a free-standing (001) slab of monoclinic (P21/c) ZrO$_{2}$ with 6 cation layers (1 added O (peroxo) per side per 27 Å² cell) was studied in HSE06 on r2SCAN+rVV10 geometries (remark: this method missed its lab check; the k-mesh can miss a band edge), where its ionization energy (IE) from the bulk VBM to the mean vacuum level of the two faces equals 8.29 eV.
a free-standing (010) slab of monoclinic (P21/c) HfO$_{2}$ with 4 cation layers (pristine surface) was studied in r2SCAN+rVV10 (remark: not checked against measurements; it may have no barrier to the lower form; only metastable; the k-mesh can miss a band edge), where its average ionization potential of the two surfaces equals 7.79 eV, its mean electron affinity of the two faces equals 3.67 eV and its calculated band-gap energy (counting any surface states) equals 4.12 eV.